Crystal, Space group, Functional, r2SCAN electron-phonon coupling constant λ at a doping of 0.05 holes per atom, Logarithmic average phonon frequency ω_log at 0.05 holes per atom in r2SCAN [meV], r2SCAN superconducting transition temperature from anisotropic theory with 0.05 holes per atom [K], "SC transition temperature (r2SCAN, hole-doped, 0.05 h⁺/atom) [K]"
CaZnPH, "P63mc, hexagonal", r²SCAN, 0.31, 23.7, 0.1, 0.1